DFT results

When the (11-20) surface of FrYO2 (P63/mmc) (7.1 Å film) is calculated with r2SCAN meta-GGA, the electron affinity is 0.81 eV. We ran optB86b-vdW on a free-standing 2D crystal of magnesium iodide (#166) (1L nanosheet) and found that its electron affinity is 2.85 eV. We ran r2SCAN+rVV10 on the (11-20) surface of In3Ga2As4Sb (R3m) (6.4 Å film) and found that its electron affinity is 4.54 eV. We ran r2SCAN+D3(BJ) on a free-standing 2D crystal of scandium oxyiodide (#12) (1L nanosheet) and found that its electron affinity is 3.68 eV. When a (11-20)-oriented surface of strontium hexafluorotitanate (#166) (t_film = 3.6 Å) is calculated with HISS, the electron affinity is 3.62 eV. We ran SCAN on a (10-11)-oriented surface of BiLaO₃ (#148) (t_film = 10.2 Å) and found that its electron affinity is 2.92 eV. In the lab, GaP (F-43m) shows an electron affinity of 3.4 eV ((100) face, cleaned and annealed surface, UV photoemission). We ran revTPSS on the (100) surface of GaP (P42/mnm) (13.3 Å film) and found that its electron affinity is 3.93 eV. We ran TASK on a (001)-oriented surface of CrSr₂N₃ (#2) (t_film = 18.1 Å) and found that its electron affinity is 1.50 eV.